Simulation summary

[r²SCAN+D4] SCl2 in P212121: lattice energy = 46.1 kJ/mol, lattice energy without dispersion correction = 24.3 kJ/mol
[r²SCAN+D4] AlTeI7 in P-1: lattice energy = 138.7 kJ/mol
[r²SCAN+rVV10] SiF4 in I-43m: lattice energy = 41.6 kJ/mol, lattice energy without dispersion correction = 22.0 kJ/mol
[r²SCAN+D4] PtTe2Cl6 in P-1: lattice energy = 158.4 kJ/mol
[r²SCAN+D4] SiCl4 in P21/c: lattice energy = 44.3 kJ/mol
[r²SCAN+rVV10] cubic NO2 in Im-3: lattice energy = 54.6 kJ/mol
[r²SCAN+rVV10] CCl4 in I-42m: lattice energy = 49.7 kJ/mol
[r²SCAN+D4] HgSi2F6 in P21/c: lattice energy = 101.2 kJ/mol
[r²SCAN+D4] BTeOF7 in P-1: lattice energy = 56.4 kJ/mol
[r²SCAN+D4] CNI in R3m: lattice energy = 63.6 kJ/mol, lattice energy without dispersion correction = 46.0 kJ/mol
[r²SCAN+rVV10] ReO3Cl in Pmn21: lattice energy = 58.7 kJ/mol
[rev-vdW-DF2] AsCl5 in Pmmn: lattice energy = 63.6 kJ/mol
[r²SCAN+D4] HgSi2H6 in Pnnm: lattice energy = 73.7 kJ/mol
[r²SCAN+D4] Sb(N3)3 in R-3: lattice energy = 137.7 kJ/mol
[PBE+D3] PBrCl2 in Pnma: lattice energy = 50.3 kJ/mol
[r²SCAN+D4] PBrF2 in Pnma: lattice energy = 32.0 kJ/mol
[r²SCAN+D4] IF3 in Pnma: lattice energy = 86.7 kJ/mol
[r²SCAN+D4] Si2SbH7 in Pmn21: lattice energy = 46.7 kJ/mol
[r²SCAN+D4] HgC2H6 in Pnnm: lattice energy = 46.3 kJ/mol
[r²SCAN+D4] BiXeF7 in P21/m: lattice energy = 80.2 kJ/mol
[r²SCAN+D4] Pt2Xe3F14 in P1: lattice energy = 171.7 kJ/mol
[r²SCAN+D4] SbF3 in Ama2: lattice energy = 109.9 kJ/mol, lattice energy without dispersion correction = 89.2 kJ/mol
[r²SCAN+D4] PF3 in P213: lattice energy = 24.4 kJ/mol, lattice energy without dispersion correction = 11.3 kJ/mol
[rev-vdW-DF2] Ge2H3ICl2 in P1: lattice energy = 79.6 kJ/mol
[optB86b-vdW] GaI2Br in C2/m: lattice energy = 139.9 kJ/mol
[r²SCAN+rVV10] BiBr3 in Pnma: lattice energy = 122.7 kJ/mol
[r²SCAN+D4] Hg7O6F2 in C2: lattice energy = 547.8 kJ/mol
[optB86b-vdW] Se8IBr in P1: lattice energy = 287.5 kJ/mol
[r²SCAN+D4] As4S4 in C2/c: lattice energy = 119.0 kJ/mol
[optB86b-vdW] B2H6 in C2/m: lattice energy = 37.7 kJ/mol
[r²SCAN+rVV10] α-Se2Br2: lattice energy = 87.6 kJ/mol, lattice energy without dispersion correction = 38.7 kJ/mol
[r²SCAN+rVV10] Se10I2 in C2: lattice energy = 242.6 kJ/mol